Cu<sub>2</sub>GaBS<sub>4</sub> (space group I-4); TASK; conduction-band effective mass 0.45 m0
Ba<sub>2</sub>NiPdO<sub>6</sub> (space group P3m1); PBEsol; conduction-band effective mass 2.95 m0
YZr<sub>2</sub>NbO<sub>8</sub> (space group I-4); PBEsol; conduction-band effective mass 2.01 m0
SrCaSn<sub>2</sub>Te<sub>2</sub>S<sub>2</sub> (space group P2/m); vdW-DF2; conduction-band effective mass 0.27 m0
CrCdInF<sub>6</sub> (space group P312); MS-PBEl; conduction-band effective mass 1.69 m0
Na<sub>2</sub>AgI<sub>3</sub> (space group Immm); r2SCAN+D4; conduction-band effective mass 0.29 m0
Sn<sub>2</sub>SiC<sub>3</sub> (space group Imm2); PBEsol (remark: doubtful); conduction-band effective mass 0.30 m0
Ba6S5Te (space group C2/m); TASK (remark: doubtful); conduction-band effective mass 0.45 m0
monoclinic Ca6SeTeS4 (space group C2); r2SCAN (remark: doubtful); conduction-band effective mass 0.41 m0
NaMoAl2F6 (space group Fm-3m); PBEsol; conduction-band effective mass 0.46 m0
MgNb<sub>2</sub>O<sub>6</sub> (space group P2<sub>1</sub>/c); r2SCAN (remark: doubtful); conduction-band effective mass 1.65 m0
Na<sub>4</sub>BaAs<sub>2</sub> (space group R-3m); SG4; conduction-band effective mass 0.08 m0
CsKAg<sub>2</sub>Te<sub>2</sub> (space group P-3m1); MS-PBEl; conduction-band effective mass 0.08 m0
La<sub>6</sub>MoO<sub>12</sub> (space group R-3); TM (remark: doubtful); conduction-band effective mass 4.50 m0
SrFe<sub>2</sub>O<sub>6</sub> (space group P-31m); r2SCAN (remark: not the ground state; doubtful); conduction-band effective mass 3.05 m0
Sr<sub>2</sub>PI (space group P-3m1); r2SCAN; conduction-band effective mass 0.65 m0